DFT results

formula; theory; result
In0.25Al0.5625Ga0.1875As/In0.0625Al0.5Ga0.4375As interface on a (001) In0.25Al0.75As substrate; HSE06 + SOC; "conduction-band offset (In0.0625Al0.5Ga0.4375As minus In0.25Al0.5625Ga0.1875As) 0.0470 eV; valence-band offset (In0.25Al0.5625Ga0.1875As minus In0.0625Al0.5Ga0.4375As) -0.0822 eV; calculated band gap of In0.25Al0.5625Ga0.1875As 1.73 eV; calculated band gap of In0.0625Al0.5Ga0.4375As 1.69 eV"
In0.3125Al0.0625Ga0.625As/In0.125Al0.75Ga0.125As interface on a (110) GaAs substrate; HSE06 + SOC; "conduction-band offset (In0.125Al0.75Ga0.125As minus In0.3125Al0.0625Ga0.625As) 0.304 eV; valence-band offset (In0.3125Al0.0625Ga0.625As minus In0.125Al0.75Ga0.125As) 0.462 eV; calculated band gap of In0.3125Al0.0625Ga0.625As 1.03 eV; calculated band gap of In0.125Al0.75Ga0.125As 1.80 eV"